First-principles data

Within r2SCAN ΔSCF on r2SCAN+rVV10 geometries, a surface Ru atom (bonded to 9 Ru, and to O of the adsorbate; 0.1 Å above the adsorbate-free surface's top heavy atom; one of 3 alike) beside intact adsorbed Hf(OtBu)4 on bare Ru(0001) (coverage 0.63 per nm²) (remark: its lab check passed, but had no case like this) is found to have a core-level Ru 3d5/2 binding energy (from the Fermi level, calibrated to one measured line) of 279.82 eV, a core-level Ru 3d5/2 binding-energy shift (relative to the substrate's own line) of -0.17 eV, an initial-state part of the Ru 3d5/2 shift (relative to the substrate's own line) of -0.09 eV and a final-state (screening) part of the Ru 3d5/2 shift (relative to the substrate's own line) of -0.08 eV.
Within r2SCAN ΔSCF on r2SCAN+rVV10 geometries, a Ru atom (bonded to 5 C, and to 2 W of the surface) of intact adsorbed tricarbonyl(1,3-cyclohexadiene)ruthenium on bare W(110) (coverage 0.88 per nm²) (remark: its lab check passed, but had no case like this; partly dissociated, with a bond stretched by over 18%; its calibration, in a metal, may not carry over; less sure for a transition metal in a compound) is found to have a core-level Ru 3d5/2 binding energy (from the Fermi level, calibrated to one measured line) of 280.20 eV.